PBEsol run on KTaSe2 (space group P-6m2) finished: volume per atom = 22 Å3/atom
HISS run on AlHf4N4 (space group I4/m, #87) finished: D(E) averaged from about 0.2 eV below to about 0.2 eV above EF = 0.335 states/eV per atom
AM05 run on MgVO3 (space group Cmcm, #63) finished: total magnetic moment per atom = 0.2 μ_B/atom
rVV10 run on ZrPtSTe3 (space group Pm, #6) finished: D(E) averaged from about 0.4 eV below to about 0.4 eV above EF = 0.289 states/eV per atom
vdW-DF3-opt2 run on ordered ZnS0.5Se0.25Te0.25 (space group I-42m, #121) finished: volume per atom = 22 Å3/atom
r2SCAN run on HfSi2GeO8 (space group Cmm2, #35) finished: formation enthalpy = -2.8 eV atom⁻¹
PBEsol run on BaRaSr4S6 (space group C2/m) finished: formation enthalpy = -2.1 eV atom⁻¹
GW (G₀W₀@PBEsol) run on Ag3AlGa2O6 (space group C2/m, #12), +2% uniaxial strain along [001], other dimensions held finished: theoretical direct band gap = 2.070 eV
optPBE-vdW run on ordered Cs0.5Rb0.5AuO2 (space group Amm2, #38), at 3 GPa (remark: doubtful: it relaxed to a cell whose proportions differ from the given one's by over 8%) finished: volume per atom = 20 Å3/atom
PBEsol run on Sc2S3 (space group Immm) finished: volume per atom = 21 Å3/atom
r2SCAN run on Hf2PdIr (space group Fm-3m, #225), on the lattice of Hf2MnIr finished: mean nearest-neighbour distance = 2.772 Å, average nearest-neighbor distance at the 8-coordinate Pd site = 2.772 Å
r2SCAN run on Al2B3P4Sb (space group R3m, #160), on the lattice of Al2B3P4As finished: minimum optical phonon frequency ω_min at the Γ point (imaginary modes negative) = 74.01 cm⁻¹
PET-MAD-S 1.6 (machine-learned potential) run on Na3Ag2AuF6 (space group C2/m, #12) finished: bulk elastic modulus = 39 GPa
r2SCAN run on Be2Hg5Te7 (space group R3m, #160) finished: minimum optical phonon frequency ω_min at the Γ point (imaginary modes negative) = 14.32 cm⁻¹
r2SCAN run on HfVAl (space group P4/nmm, #129) finished: D(E) averaged from about 0.2 eV below to about 0.2 eV above EF = 0.812 states/eV per atom, intraband plasma frequency ωp (isotropic average) = 4.436 eV, bare in-plane plasma frequency ωp,ab = 4.760 eV, unscreened plasma frequency along c = 3.704 eV, bulk resistivity × MFP, directional mean = 10.29 10⁻¹⁶ Ω m², resistivity–mean free path product in the basal plane = 8.793 10⁻¹⁶ Ω m²
HSE06 run on ZnIn2GeN4 (space group I-42m, #121) finished: theoretical direct band gap = 1.575 eV
r2SCAN run on Pb3Sn2ZnTe6 (space group C2/m, #12) finished: volume per atom = 32 Å3/atom
HSE06 run on SrGeSSe (space group P4/mmm, #123) finished: formation enthalpy = -1.1 eV atom⁻¹
r2SCAN run on HfTiNbSn (space group P4mm, #99) finished: volume per atom = 20 Å3/atom
r2SCAN run on CuMg2GaS4 (space group I-4) (remark: doubtful) finished: harmonic average of the effective mass of holes over crystal directions = 1.013 m₀
HSE06 run on RbKNaRhH6 (space group P3m1, #156) finished: theoretical direct band gap = 4.478 eV
rMS-RPBEl run on RhNi3Al4 (space group Im-3m, #229) finished: formation enthalpy = -0.8 eV atom⁻¹
GFN1-xTB (tight binding) run on Ti4HfC4 (space group I4/m, #87) (remark: without LO-TO splitting) finished: highest-frequency Γ mode without LO–TO splitting = 543 cm⁻¹
LAK run on Ti2SnN (space group R-3m), on the lattice of Ti2GeN finished: D(E) averaged from about 0.2 eV below to about 0.2 eV above EF = 0.758 states/eV per atom, average electron speed at the Fermi level = 3.802 10⁵ m/s